Q: What does HISS give for an O vacancy with Mg in place of Hf beside it near the interface of amorphous HfO2 on amorphous SiO2 (0.3 Å into the amorphous HfO2 from interface 1) (remark: one site in one model; a metastable level in HSE06; the same calculation in HSE06 missed its lab check)?
A: The (-1/-2) charge transition level above the VBM of amorphous HfO₂ is 4.23 eV.

Q: What does TASK give for O interstitial near the amorphous HfO₂/amorphous Al₂O₃ interface (3.2 Å into the amorphous HfO2 from interface 2, bonded to 1 Al + 1 Hf + 1 O at charge +2, bonded to 1 Al + 2 Hf at charge -2) (remark: one site in one model; a metastable level in HSE06; the same calculation in HSE06 missed its lab check)?
A: The (0/-1) charge transition level above the VBM of amorphous HfO₂ is 1.16 eV.